orthorhombic HfTi$_{3}$ (Cmcm) by LDA -> electronic density of states near the Fermi level (within about 0.2 eV) 1.212 states/eV per atom
tetragonal TaTi$_{2}$AlB (P4/mmm) by HSEsol -> electronic density of states near the Fermi level (within about 0.2 eV) 0.418 states/eV per atom, G$_{Hill}$ 114.4 GPa, VRH-averaged elastic modulus E 280.2 GPa, elastic stiffness constant C$_{11}$ 365.3 GPa, elastic stiffness constant C$_{12}$ 52.44 GPa, elastic stiffness constant C$_{13}$ 70.01 GPa
NbCu (P4/mmm) by PBEsol -> electronic density of states near the Fermi level (within about 0.2 eV) 0.813 states/eV per atom, average Fermi velocity 5.529 10⁵ m/s, G$_{Hill}$ 59.61 GPa, VRH-averaged elastic modulus E 161.2 GPa, elastic stiffness constant C$_{11}$ 257.5 GPa, elastic stiffness constant C$_{12}$ 141.4 GPa
Zr2Ti3VO2 (Imm2) by MGGAC -> electronic density of states near the Fermi level (within about 0.2 eV) 0.571 states/eV per atom
orthorhombic La$_{3}$ScS$_{4}$ (Cmmm) by r2SCAN -> electronic density of states near the Fermi level (within about 0.2 eV) 0.530 states/eV per atom
SrIr2Si2 (I4/mmm) by HSE03 -> electronic density of states near the Fermi level (within about 0.2 eV) 0.218 states/eV per atom, G$_{Hill}$ 97.98 GPa, VRH-averaged elastic modulus E 231.5 GPa, elastic stiffness constant C$_{11}$ 301.4 GPa, elastic stiffness constant C$_{12}$ 105.3 GPa, elastic stiffness constant C$_{13}$ 57.63 GPa
tetragonal ZrTa$_{2}$Hf$_{3}$ (P4/mmm) by PBEsol -> electronic density of states near the Fermi level (within about 0.2 eV) 1.704 states/eV per atom, G$_{Hill}$ 18.38 GPa, VRH-averaged elastic modulus E 52.54 GPa, elastic stiffness constant C$_{11}$ 127.2 GPa, elastic stiffness constant C$_{12}$ 124.8 GPa, elastic stiffness constant C$_{13}$ 119.7 GPa
Y3RuZn2 (P4/mmm) by PBEsol -> electronic density of states near the Fermi level (within about 0.2 eV) 0.806 states/eV per atom, G$_{Hill}$ 36.54 GPa, VRH-averaged elastic modulus E 95.19 GPa, elastic stiffness constant C$_{11}$ 131.5 GPa, elastic stiffness constant C$_{12}$ 63.39 GPa, elastic stiffness constant C$_{13}$ 59.93 GPa
Heusler FeCo$_{2}$Sn by TM -> electronic density of states near the Fermi level (within about 0.2 eV) 0.824 states/eV per atom, average Fermi velocity 2.703 10⁵ m/s, spin polarization near E$_{F}$ -61.62 %, largest on-site spin moment 3.004 Bohr magnetons
alpha-elemental tin by PBEsol+D3(BJ) -> electronic density of states near the Fermi level (within about 0.2 eV) 0.055 states/eV per atom
Ag5InSb (P4/mmm) by WC -> electronic density of states near the Fermi level (within about 0.2 eV) 0.320 states/eV per atom
cubic YbPdLi$_{4}$ (F$\bar{4}$3m) by r2SCAN+SOC (remark: doubtful) -> electronic density of states near the Fermi level (within about 0.2 eV) 1.669 states/eV per atom
tetragonal HfCrAg (P4/nmm), lattice fixed to that of HfNbAg by WC -> electronic density of states near the Fermi level (within about 0.2 eV) 0.851 states/eV per atom
tetragonal Au$_{2}$AgZn (P4/mmm), under an applied pressure of 6 GPa by PBEsol -> electronic density of states near the Fermi level (within about 0.2 eV) 0.261 states/eV per atom, average Fermi velocity 10.91 10⁵ m/s
hexagonal YAu$_{2}$Al$_{3}$ (P6/mmm) by PBEsol -> electronic density of states near the Fermi level (within about 0.2 eV) 0.267 states/eV per atom, G$_{Hill}$ 55.59 GPa, VRH-averaged elastic modulus E 143.5 GPa, elastic stiffness constant C$_{11}$ 172.1 GPa, elastic stiffness constant C$_{12}$ 71.81 GPa, elastic stiffness constant C$_{13}$ 78.58 GPa
Rh2CuSi2 (P4/mbm) by LDA -> electronic density of states near the Fermi level (within about 0.2 eV) 0.211 states/eV per atom
Pb2Ge2PAs3 (C2), on the lattice of Cd2Ge2PAs3 by BLYP -> electronic density of states near the Fermi level (within about 0.2 eV) 0.167 states/eV per atom
cubic LiCu$_{2}$Si (Fm$\bar{3}$m) by r2SCAN-L -> electronic density of states near the Fermi level (within about 0.2 eV) 0.231 states/eV per atom, average Fermi velocity 10.37 10⁵ m/s
trigonal Rh$_{2}$AlSi$_{2}$ (P$\bar{3}$m1) by r2SCAN -> electronic density of states near the Fermi level (within about 0.2 eV) 0.235 states/eV per atom
ReSn2S2Se4 (P3m1, #156) by rVV10 -> electronic density of states near the Fermi level (within about 0.2 eV) 0.390 states/eV per atom, G$_{Hill}$ 17.10 GPa, VRH-averaged elastic modulus E 43.79 GPa, elastic stiffness constant C$_{11}$ 89.23 GPa, elastic stiffness constant C$_{12}$ 23.63 GPa, elastic stiffness constant C$_{13}$ 16.95 GPa
orthorhombic Hf$_{2}$MoN$_{3}$ (Immm) by HLE17 -> electronic density of states near the Fermi level (within about 0.2 eV) 0.406 states/eV per atom
orthorhombic dicalcium cuprate (Immm), uniaxially strained by -3% along [100], zero transverse strain by MS2 -> electronic density of states near the Fermi level (within about 0.2 eV) 0.115 states/eV per atom
tetragonal Pt$_{4}$Ag (I4/m) by r2SCAN+D3(BJ) -> electronic density of states near the Fermi level (within about 0.2 eV) 1.094 states/eV per atom
orthorhombic Rh$_{3}$AsP (I2$_{1}$2$_{1}$2$_{1}$), under biaxial strain of +0.8% in the (100) plane by rev-vdW-DF2 -> electronic density of states near the Fermi level (within about 0.2 eV) 0.519 states/eV per atom
tetragonal ScHfNi (P4/nmm), lattice fixed to that of YHfNi by LDA -> electronic density of states near the Fermi level (within about 0.2 eV) 1.083 states/eV per atom
orthorhombic WTiV$_{2}$C$_{4}$ (Pmm2) by r2SCAN -> electronic density of states near the Fermi level (within about 0.2 eV) 0.538 states/eV per atom
IrAg7 (Fm-3m), +3% biaxial strain in the (001) plane by BEEF-vdW -> electronic density of states near the Fermi level (within about 0.2 eV) 0.381 states/eV per atom, strain energy 6.841 meV per atom, average in-plane normal stress (+ tensile, − compressive) 1.818 GPa
D019 WCo$_{3}$ (P6$_{3}$/mmc) by BEEF-vdW -> electronic density of states near the Fermi level (within about 0.2 eV) 0.626 states/eV per atom, spin polarization near E$_{F}$ -26.36 %, largest on-site spin moment 0.401 Bohr magnetons
CsCl-type cobalt monosilicide, +6.75% shear, axes [001] and [110] by LDA -> electronic density of states near the Fermi level (within about 0.2 eV) 0.999 states/eV per atom, average Fermi velocity 2.548 10⁵ m/s, spin polarization near E$_{F}$ -24.87 %, largest on-site spin moment 0.182 Bohr magnetons, strain energy 12.57 meV per atom, shear stress 6.218 GPa
Y5N4 (R-3m) by rVV10 -> electronic density of states near the Fermi level (within about 0.2 eV) 0.306 states/eV per atom
orthorhombic Nb$_{3}$Al$_{5}$ (Fmm2) by HSE06 -> electronic density of states near the Fermi level (within about 0.2 eV) 0.508 states/eV per atom
tetragonal BaAgAl$_{3}$ (I4mm), lattice fixed to that of BaAgGa$_{3}$ by optB88-vdW -> electronic density of states near the Fermi level (within about 0.2 eV) 0.480 states/eV per atom